DFT results

[HSE06] orthorhombic Au13Cu3 (space group Amm2, #38), Pt substituting for Au (PtAu) (site 4 of 7), site fraction 1/26: substitutional energy = -0.01 eV
[vdW-DF3-opt2] HfZr2NbZn8 (space group Cm), neutral Hf-on-Zn antisite (site 3 of 4), 36-atom cell, from the pure elements (remark: doubtful: it includes the strain energy of another functional's geometry): energy of formation = 0.61 eV
[PBEsol] orthorhombic YSc4Hf (space group Amm2, #38), Ta substituting for Y (TaY), site fraction 1/6: D(E) averaged from about 0.4 eV below to about 0.4 eV above E_F = 1.451 states/eV per atom
[HSE06] hexagonal Hf3N (space group P6_322, #182): D(E) averaged from about 0.4 eV below to about 0.4 eV above E_F = 0.272 states/eV per atom
[PBEsol] hexagonal TaCo3 (space group P6_3/mmc, #194), (0001) face, film thickness 8.2 Å: surface energy = 2.91 J/m2
[PBEsol] monoclinic La3Co2Ni4 (space group C2/m, #12): bulk modulus B_0 = 102 GPa
[r2SCAN] tetragonal Mg4Ag5Bi (space group P4/mmm, #123), Sn substituting for Bi (SnBi), site fraction 1/4: lattice parameter along the a axis = 3.376 Å, lattice constant c = 16.83 Å, average of the 14 shortest interatomic distances from the doping site = 3.262 Å, volumetric strain based on volume per atom = -0.689 %
[vdW-DF2] triclinic Sr2Ni (space group P-1, #2): D(E) averaged from about 0.4 eV below to about 0.4 eV above E_F = 0.968 states/eV per atom
[HISS] Sr3V2O8 (space group R-3m), P substituting for O (5-fold site), 1 in 32: calculated widest DOS gap near the Fermi level E_F = 2.254 eV, calculated energy separation between the highest filled and lowest empty states = 2.254 eV, cell spin magnetic moment = 1 Bohr magnetons, maximum local spin moment = 0.435 Bohr magnetons [lab value: undoped Sr3V2O8 (rhombohedral, R-3m): optical gap 3.85 eV (fundamental absorption boundary, optical absorption)]
[r2SCAN] SrPt4Ga2 (space group P42/mnm), (001) surface, 6.0 Å film: workfunction = 4.17 eV
[r2SCAN] hexagonal ScZrPd4Ga2 (space group P-6m2, #187), neutral Sc antisite on the Zr site (ScZr), 32-atom simulation cell, with respect to the elemental phases: energy of formation = -0.36 eV
[rVV10] Pb3CdSSe3 (space group Imm2), sheet, 1 layer: E_f = -0.38 eV atom⁻¹
[HSE06] cubic CaGd2O4 (space group Fd-3m, #227), neutral missing O atom (VO), 28-atom simulation cell, with respect to the elemental phases (remark: doubtful: it includes the strain energy of another functional's geometry): energy of formation = 6.63 eV
[r2SCAN] cubic MgLa4Ru (space group F-43m, #216), Pt substituting for Ru (PtRu), site fraction 1/4: substitutional energy = -1.80 eV
[OFR2] orthorhombic ZrNiGe (space group Pnma, #62): D(E) averaged from about 0.4 eV below to about 0.4 eV above E_F = 0.469 states/eV per atom
[PBEsol] monoclinic CdSnGe2O6 (space group C2/c, #15), (001) face, film thickness 10.5 Å: ionization potential (IP) = 5.68 eV
[PBEsol] monoclinic MnPd10 (space group C2/m, #12), (001) face, film thickness 5.9 Å: magnetic moment per atom = 0.43 μB/atom
[r2SCAN] monoclinic CaPtGe (space group P2_1/c, #14): E_f = -0.97 eV atom⁻¹
[PBEsol] tetragonal YScIn2N4 (space group I-4m2, #119), (100) face, film thickness 9.4 Å: surface energy = 0.94 J/m2
[HSE06] monoclinic LaY2Ni9 (space group C2/m, #12): D(E) averaged from about 0.4 eV below to about 0.4 eV above E_F = 0.551 states/eV per atom
[r2SCAN+D3(BJ)] cubic SrTl (space group Pm-3m, #221), (110) face, film thickness 14.2 Å: workfunction = 3.14 eV
[r2SCAN] monoclinic Cd2HgSeTe2 (space group C2, #5), Sb substituting for Te (SbTe), site fraction 1/8: substitutional energy = 1.32 eV
[HSE06] rhombohedral HgZn4S2Te3 (space group R3m, #160), neutral missing S atom (VS) (site 1 of 2), 40-atom supercell: calculated widest DOS gap near the Fermi level E_F = 0.359 eV, calculated energy separation between the highest filled and lowest empty states = 0.359 eV, cell spin magnetic moment = 0.000 Bohr magnetons, maximum local spin moment = 0.000 Bohr magnetons
[LDA] monoclinic In3Ga2AlP6 (space group Pm, #6), neutral missing Ga atom (VGa) (site 2 of 2), 24-atom simulation cell, with respect to the elemental phases (remark: doubtful: it includes the strain energy of another functional's geometry): energy of formation = 4.57 eV